Calculated properties

[r2SCAN meta-GGA] polar Pca2₁ phase of HfO2 with 6.25 cat.% La and 6.25 cat.% Nb, zero stress, one Hf28La2Nb2O64 SQS supercell, coherent switching, oxygen moving across the cation planes, Pbcm pathway (remark: the same calculation in r2SCAN+rVV10 missed its lab check; real films switch at far lower fields): Ec,int from the path's maximum slope, forward direction = 18.1 MV/cm, intrinsic coercive field from max. dE/dP along the path, backward switching = 17.0 MV/cm
[RPBE//r2SCAN+rVV10] (100)-oriented silicon (2×1 surface, 1 NH2 + 1 H on each dimer, all NH2 on one side of the dimer row), etch step (*Si)2(*SiH)Si(NH2) + H2O(g) + H2O(g) → (*Si)2(*SiH)Si(OH) + H2O(g) + NH3(g) (H2O replacing NH2, with a second H2O as the proton's relay), 1.18 nm² slab model (remark: not checked against measurements): total binding energy of the two coadsorbed reactants relative to the free molecules and surface (negative if bound) = -0.36 eV, reaction energy from separated reactants to separated products = -0.43 eV, reaction energy before product desorption (relative to isolated reactants) = -0.25 eV, total desorption energy of the two gaseous products = -0.18 eV
[RPBE on rescaled r2SCAN geometries] TiN in Fm-3m, No. 225, free-standing (111) slab, 0.61 nm thick,, conduction along [1-21] at 300 K, 5 layers of atoms, each face ending in titanium (remark: not checked against measurements): G_ball/W = 5.32 G₀/nm, ballistic conductance normalised to cross-sectional area = 0.668 ×10¹⁵ S/m², ballistic G/A as a fraction of the bulk value = 0.532, σ/σ_bulk in the constant relaxation time approximation with τ = τ_bulk = 0.222, G↑/(G↑ + G↓) in the ballistic limit (↑ = majority spin) = 25 %
[DFT (PBEsol)] anti-post-perovskite V3PN (remark: not checked against measurements): Sharvin conductance per unit area through the (111) plane = 0.781 ×10¹⁵ S/m², average Sharvin conductance per unit area over all plane orientations = 0.726 ×10¹⁵ S/m²